When Zn3Ga2RuLa3 (No. 189) is calculated with DFT (PBEsol), the formation energy from the elements is -0.39 eV/atom.

When Ag3Ni12Co (No. 123) is calculated with DFT (PBEsol), the formation energy from the elements is 0.17 eV/atom.

When Pb2Al2KCs (No. 99) is calculated with PET-MAD-S 1.6 (machine-learned potential), the formation energy from the elements is -0.17 eV/atom.

When Sn2Nb6As (No. 189) is calculated with PET-MAD-S 1.6 (machine-learned potential), the formation energy from the elements is -0.28 eV/atom.

When RbYIn2I6 (R3) is calculated with r²SCAN+rVV10 (remark: doubtful: it includes the strain energy of another functional's geometry), the formation energy from the elements is -1.38 eV/atom.

When Cu2SrGeS4 (I-42m) is calculated with HSE06 hybrid DFT, the formation energy from the elements is -0.90 eV/atom.

When NiPtFeCo (No. 99) is calculated with DFT (PBEsol), the formation energy from the elements is 0.02 eV/atom.

When cubic inverse perovskite Ca3GeO is calculated with DFT-LDA, the formation energy from the elements is -1.80 eV/atom.

We ran r²SCAN+D3(BJ) on Hf2TeSeH2Br2 (No. 6) and found that its formation energy from the elements is -1.24 eV/atom.

When Hg3PbSSe3 (No. 156) is calculated with PET-OMAD-S (machine-learned potential), the formation energy from the elements is -0.20 eV/atom.

As measured, GeS (orthorhombic, Pnma) has a formation enthalpy of -69 kJ/mol, or -0.358 eV/atom. We ran r²SCAN+rVV10 on germanium monosulfide (No. 44) (remark: doubtful: it relaxed to a cell whose proportions differ from the given one's by over 8%) and found that its formation energy from the elements is -0.27 eV/atom.

We ran DFT (PBEsol) on AlGeTaO6 (No. 102) and found that its formation energy from the elements is -2.56 eV/atom.

When Hf4TeSe3 (No. 1) is calculated with r2SCAN meta-GGA, the formation energy from the elements is -1.13 eV/atom.

We ran rVV10 on CoSCl (C2/m) and found that its formation energy from the elements is -0.70 eV/atom.

When W7Nb2 (No. 164) is calculated with PET-OMat-S (machine-learned potential), the formation energy from the elements is -0.05 eV/atom.

We ran MS-B86bl on NbZn2Al (P4/mmm) and found that its formation energy from the elements is -0.31 eV/atom.